Computed values

Calculations on cubic ordered Ga$_{0.5}$Al$_{0.5}$F$_{2}$ in F-43m, No. 216 with GGA-PBE yield a mass density of 1.27 g/cm³, a formation energy ΔE$_{cp}$ relative to the most competing phases of 134 meV atom⁻¹ and an atomization energy per atom of 4.57 eV/atom.
Calculations on trigonal Tl$_{3}$Mn$_{3}$O$_{3}$(BO$_{3}$)$_{2}$ in P321, No. 150 with r²SCAN yield a net magnetic moment μ of 0.24 μB per atom.
With GGA-PBEsol, we obtain for monoclinic FrRbHfF$_{6}$ in Cm, No. 8 a net magnetic moment μ of 0.00 μB per atom.
Calculations on Al2V3Mo7O18 in P1 with r2SCAN+U yield a formation energy of -2.29 eV/atom.
With r2SCAN+rVV10, we obtain for BaZrSe3 in P-1 a mass density of 5.15 g/cm³, a formation energy ΔE$_{cp}$ relative to the most competing phases of 96 meV atom⁻¹ and an atomization energy per atom of 5.13 eV/atom.
Calculations on monoclinic Na$_{2}$CrF$_{4}$ in P2$_{1}$/c, No. 14 with r2SCAN+rVV10 yield a largest site-resolved magnetic moment of 3.06 μ_B, a μ$_{0M}$ of 0.54 T and a ferromagnetic stabilization energy relative to the lowest competing magnetic order of 0.0 meV per magnetic atom.
With r²SCAN, we obtain for CaC2-type barium dioxide a shear modulus of elasticity of 40 GPa and an E-modulus of 102 GPa.
Calculations on tetragonal CaPt$_{2}$P$_{2}$ in I4/mmm, No. 139 with r2SCAN+rVV10 yield a net magnetic moment μ of 0.00 μB per atom.
With r²SCAN, we obtain for orthorhombic TlZnCl$_{3}$ in Cmcm, No. 63 a V/N of 23.9 Å^3/atom.
Calculations on NiCr2GeO6 in R3 with r²SCAN yield a V/N of 9.6 Å^3/atom.
Calculations on monoclinic NaAg$_{3}$Fe$_{2}$O$_{6}$ in C2/m, No. 12 with r2SCAN+U yield a net magnetic moment μ of 0.67 μB per atom.
With r²SCAN, we obtain for monoclinic KCr$_{3}$As$_{3}$ in P2$_{1}$/m, No. 11 a mass density of 4.30 g/cm³, an atomization energy per atom of 3.13 eV/atom and a N(E$_{F}$) of 0.21 per eV per atom.